Relaxed structures from a DFT study of these cases:
- MoO2Cl2 adsorbed on Si0.5Ge0.5(100), with OH on each dimer's Si and H on its Ge, on alternate sides of the row
- the reaction O-H* + MoO2Cl2 → O-MoO2Cl* + HCl on Si0.5Ge0.5(100), with OH on each dimer's Si and H on its Ge, on alternate sides of the row
- the reaction Ge-H* + MoO2Cl2 → Ge-(MoO2Cl2·H)* on Si0.5Ge0.5(100), with OH on each dimer's Si and H on its Ge, on alternate sides of the row
- the reaction MoO2Cl2 → MoO2Cl* + Cl* (opening one of the surface's Si-Ge bonds) on Si0.5Ge0.5(100), with OH on each dimer's Si and H on its Ge, on alternate sides of the row
- the reaction MoO2Cl2 → MoOCl2(H)* + O* (in which the surface's Si-Ge bond parts, with what it took from the surface in brackets, with further changes of bonds) on Si0.5Ge0.5(100), with OH on each dimer's Si and H on its Ge, on alternate sides of the row
- the reaction O-H* + MoO2Cl2 → O-MoOCl2(OH)* on Si0.5Ge0.5(100), with OH on each dimer's Si and H on its Ge, on alternate sides of the row
- the reaction Ge-H* + MoO2Cl2 → Ge-MoO2Cl* + HCl on Si0.5Ge0.5(100), with OH on each dimer's Si and H on its Ge, on alternate sides of the row

They can include metastable forms and reference structures, such as a clean host or a free molecule. Learned potentials proposed many of the starting structures, and made any amorphous part.

A slab (Cl2Ge28H24MoO6Si28), relaxed in r2SCAN+rVV10 with the first 32 atoms held:
89
Lattice="11.0667 0 0 0 11.0667 0 0 0 30" pbc="T T F"
H 3.598 0.842 6.015
H 9.121 0.841 6.005
H 4.704 1.916 6.021
H 10.257 1.954 6.036
H 0.807 3.582 6.037
H 6.372 3.599 6.016
H 1.93 4.685 6.029
H 7.483 4.721 6.046
H 9.133 6.326 6.044
H 3.584 6.371 6
H 4.724 7.488 6.036
H 10.237 7.505 6.044
H 0.831 9.102 6.049
H 6.342 9.119 6.042
H 1.928 10.234 6.016
H 7.467 10.225 6.018
Ge 2.767 0 6.959
Ge 8.3 0 6.959
Si 0 2.767 6.959
Ge 5.533 2.767 6.959
Ge 2.767 5.533 6.959
Si 8.3 5.533 6.959
Si 0 8.3 6.959
Si 5.533 8.3 6.959
Si 1.383 1.383 8.343
Ge 6.917 1.383 8.343
Si 4.15 4.15 8.343
Ge 9.683 4.15 8.343
Si 1.383 6.917 8.343
Si 6.917 6.917 8.343
Ge 4.15 9.683 8.343
Ge 9.683 9.683 8.343
Si 2.736 2.804 9.673
Si 0.042 5.518 9.701
Ge 5.535 5.532 9.727
Ge 2.755 8.275 9.742
Si 8.26 8.295 9.687
Si 5.543 11.06 9.715
Ge 0.001 0.041 9.759
Ge 8.33 2.739 9.788
Ge 4.13 1.401 11.014
Ge 9.657 6.895 11.007
Si 1.378 4.137 11.106
Si 6.934 4.157 11.073
Si 1.398 9.699 11.056
Ge 6.898 9.663 11.14
Si 9.714 1.396 11.22
Ge 4.161 6.916 11.225
Ge 5.534 2.815 12.426
Si 8.26 5.534 12.39
Ge 11.053 8.326 12.371
Si 2.77 11.055 12.359
Si 0.07 2.757 12.533
Ge 2.714 5.49 12.609
Si 5.536 8.323 12.623
Ge 8.341 11.03 12.604
Si 1.453 1.287 13.81
Ge 9.751 4.28 13.813
Si 6.975 6.877 13.845
Si 4.071 9.765 13.838
Ge 6.787 1.337 13.919
Ge 1.299 7 13.931
Si 9.765 9.602 13.914
Ge 4.172 4.098 13.995
Ge 8.125 3.007 15.096
Ge 8.796 7.782 15.138
Ge 2.253 8.894 15.137
Si 0.473 10.611 15.077
Si 4.95 0.416 15.172
Ge 3.229 2.171 15.166
Si 5.783 5.368 15.219
Si 10.572 6.082 15.188
O 6.92 4.298 15.779
O 5.025 6.115 16.46
H 2.745 2.5 16.584
H 8.364 8.164 16.561
H 2.654 8.544 16.575
O 10.99 11.059 16.57
O 0.009 5.669 16.688
O 5.314 10.886 16.661
H 5.454 6.848 16.91
H 9.014 2.181 17.118
H 0.516 0.441 17.179
H 5.494 0.479 17.347
H 10.4 5.351 17.306
Mo 7.828 3.264 17.587
O 8.728 4.648 17.863
Cl 5.548 2.771 17.953
Cl 8.326 2.002 19.469
